First-principles data

- FePd2Pt in Pmmm, on the lattice of FeCo2Pt: DFT (r2SCAN) electronic density of states near the Fermi level (within about 0.2 eV) 0.702 states/eV per atom, avg. Fermi velocity vF 4.112 10⁵ m/s, spin polarisation in the vicinity of the Fermi level -36.03 %, highest spin magnetic moment among all atomic sites 3.150 μB
- Nb3TaO8 in C222, No. 21: WC electronic density of states near the Fermi level (within about 0.4 eV) 0.206 states/eV per atom
- wurtzite copper(I) chloride in P63mc, No. 186, +1.6% uniaxial strain along [1-100]: DFT-LDA reciprocal of the direction-averaged inverse hole effective mass 0.681 m0; vs expt.: unstrained CuCl (F-43m): hole mass 2 m_e
- GeSiO4 in Cc, -1.6% biaxial strain in the (001) plane: PET-MAD-S 1.6 (machine-learned potential) strain energy 1.694 meV/atom, ⟨σ∥⟩ (tension positive) -1.107 GPa